DFT results

Calculations on electron transport in TmAgSi [P-62m] with HSE06 yield a thermopower S with 1e+18 carriers/cm³ at 300 K of -15 μV/K, a thermopower S with 1e+19 carriers/cm³ at 300 K of -15 μV/K, a thermopower S with 1e+20 carriers/cm³ at 300 K of -17 μV/K and a thermopower S with 1e+21 carriers/cm³ at 300 K of -14 μV/K. Calculations on electron transport in Pb6Se5 [C2/m] with HSE06+SOC yield a thermopower S with 1e+18 carriers/cm³ at 300 K of -15 μV/K, a thermopower S with 1e+19 carriers/cm³ at 300 K of -16 μV/K, a thermopower S with 1e+20 carriers/cm³ at 300 K of -25 μV/K and a thermopower S with 1e+21 carriers/cm³ at 300 K of -33 μV/K.